MgCd3Se3Te (space group P3m1) | MACE-MPA-0 (machine-learned potential) | elastic constant C44 12.39 GPa | isotropic Poisson ratio (VRH) 0.339 | longitudinal sound velocity vl (polycrystalline) 3.443 km/s | shear sound speed (polycrystalline) 1.700 km/s | Debye temperature ΘD from the average sound velocity 180.7 K
Ca3S2Se (space group P-3m1) | r2SCAN+D4 | directional harmonic mean hole mass ⟨1/mh*⟩⁻¹ 0.536 m_0
In3Ga4P7 (space group R3m, No. 160) | PET-OMat-S+D3(BJ) (machine-learned potential) | formation energy per atom -0.3 eV per atom
In2AlP2As (space group I-4m2, No. 119), -1.6% biaxial strain parallel to (001) | DFT-LDA | average volume per atom 24 Å3/atom
Ir3Pd3Ge2Si (space group Amm2, No. 38) | DFT (PBEsol) | formation energy per atom -0.3 eV per atom
3R-MoS2 (space group R3m), +1% uniaxial strain along [1-100] | GFN1-xTB (tight binding) (remark: doubtful: it relaxed to a cell whose proportions differ from the given one's by over 8%) | calculated smallest direct gap 1.335 eV
Sr2AuP (space group R-3m, No. 166) | DFT (PBEsol) | longitudinal sound velocity vl (polycrystalline) 3.295 km/s | shear sound speed (polycrystalline) 1.844 km/s | Debye temperature ΘD from the average sound velocity 196.3 K
CaZn4Si3 (space group P4/mmm, No. 123) | DFT (PBEsol) | formation energy per atom -0.2 eV per atom
Ta3MoZn2C2 (space group P3m1) | MACE-MPA-0 (machine-learned potential) | Hill-averaged shear modulus GH 92.53 GPa | polycrystalline Young's modulus (Hill) 237.7 GPa | elastic constant C11 319.2 GPa | elastic constant C12 133.8 GPa | elastic constant C13 127.6 GPa | elastic constant C33 249.6 GPa
Pd2Zn3 (space group R-3m, No. 166) | HSE06 hybrid DFT | DOS near EF (about ±0.2 eV) 0.162 states/eV per atom
hexagonal lithium peroxide (space group P6_3/mmc, No. 194), +0.8% biaxial strain parallel to (0001) | r2SCAN meta-GGA | E_strained − E_unstrained 0.064 meV/atom | half-trace of the in-plane stress tensor (compression negative) 1.964 GPa
Mn4AlC (space group I422) | HSE06 hybrid DFT | DOS near EF (about ±0.2 eV) 0.354 states/eV per atom
Na4Cd2S2TeSe (space group Cm, No. 8) | TASK | directional harmonic mean hole mass ⟨1/mh*⟩⁻¹ 0.767 m_0
HfIn3N4 (space group Pm-3m, No. 221), +0.8% biaxial strain parallel to (110) | MACE-MPA-0 (machine-learned potential) | wavenumber of the lowest-lying optical phonon at the Brillouin zone centre (negative if imaginary) 26.69 cm⁻¹
Cd4Zn3S6Se (space group R3m), +1% biaxial strain in the (0001) plane | Stillinger-Weber (force field) (remark: without LO-TO splitting) | ω_max(Γ) 443 cm⁻¹
Au2Ga (space group P6_3/mmc, No. 194) | HSE06 hybrid DFT | formation energy per atom -0.1 eV per atom
Sc2PS (space group C2/m, No. 12) | HSE06 hybrid DFT | calculated energy gap 0.0 eV
HfAlC2 (space group P4/mmm), -2.4% uniaxial strain along [001] | SCAN | average volume per atom 11 Å3/atom
CaPdRuSi2 (space group I-4m2) | rSCAN | DOS near EF (about ±0.2 eV) 0.322 states/eV per atom
K2Mg3GeP4 (space group C222, No. 21) | r2SCAN meta-GGA | wavenumber of the lowest-lying optical phonon at the Brillouin zone centre (negative if imaginary) 59.41 cm⁻¹ | isotropic average of the lattice thermal conductivity tensor at 300 K 1.836 W/(m K) | lattice thermal conductivity (κxx + κyy + κzz)/3 at 300 K with one isotope per element 1.870 W/(m K)
Sr2MoWO6 (space group P-1, No. 2) | HISS | calculated energy gap 0.0 eV
VMn3Sn2C2 (space group P3m1) | PBEsol+DMFT | largest screened d-shell local moment in the paramagnetic phase 1.796 μ_B | largest instantaneous d-electron local moment 2.575 μ_B
In7PAs6 (space group R3m, No. 160), [11-20] axis strained by +2%, remaining dimensions unchanged | DFT (PBEsol) (remark: without LO-TO splitting) | ω_max(Γ) 303 cm⁻¹
molybdenum (Mo), +1.6% biaxial strain parallel to (110) | PBEsol+DMFT | largest screened d-shell local moment in the paramagnetic phase 0.070 μ_B | largest instantaneous d-electron local moment 1.751 μ_B | quasiparticle mass renormalization 1.104
cesium tellurate (Cs2TeO4) (space group I4/mmm, No. 139), using the Rb2TeO4 cell parameters | RS-DDH | calculated energy gap 3.7 eV
TaCo2Ni (space group P4/mmm) | WC | net magnetic moment μ 0.2 μ_B/atom
CaLaPtCu (space group Amm2, No. 38) | r2SCAN+rVV10 | formation energy per atom -0.7 eV per atom
InGa2B2As5 (space group R3m, No. 160) | DFT (PBEsol) | formation energy per atom 0.1 eV per atom
HfNbSn (space group I4mm, No. 107) | optB88-vdW | average volume per atom 21 Å3/atom
Zn3RhGa2 (space group Immm, No. 71) | DFT (PBEsol) | formation energy per atom -0.2 eV per atom
ZrIr5P (space group P4/mmm, No. 123) | vdW-DF3-opt2 | average volume per atom 15 Å3/atom
WC-type ZrSe | rev-vdW-DF2 | calculated energy gap 0.0 eV